Formula & Symmetry & Method & Remark & Result \\
\hline
AlWO$_{5}$ & P2$_{1}$ & r²SCAN+rVV10 & the magnetic order is undecided & net spin moment 0.1 μB/atom \\
FeAl$_{2}$Ge & Cmc2$_{1}$ & r2SCAN meta-GGA & - & mass per unit volume 5.30 g cm⁻³; E$_{coh}$ 4.01 eV/atom; D(E$_{F}$) 0.27 per eV per atom \\
MoC$_{2}$ & P321 & r2SCAN meta-GGA & - & volume per atom 9 Å^3/atom \\
FeAgAl$_{2}$ & Pmmn & r2SCAN meta-GGA & - & ΔH$_{f}$ -0.1 eV/atom \\
Sr$_{4}$Fe$_{6}$O$_{12}$Te & I$\bar{4}$3m & r2SCAN meta-GGA & - & maximum local moment m$_{max}$ 3.51 μB; magnetisation μ$_{0M}$ 0.00 T; energy gain of the FM state over the most stable alternative spin configuration -448 meV per magnetic atom \\
GaAlO3 & R3c & AFQMC on cohesion (against r²SCAN) & - & change in cohesive energy on going from DFT to auxiliary-field QMC 0.03 eV/atom \\
Ta7C & C2/m & r2SCAN meta-GGA & - & mass per unit volume 16.01 g cm⁻³; ΔE vs. competing phases 82 meV atom⁻¹; E$_{coh}$ 8.10 eV/atom; D(E$_{F}$) 0.89 per eV per atom \\
LaMnC & P4/nmm & r2SCAN meta-GGA & - & r2SCAN saturation magnetization μ_0M_s 0.38 T \\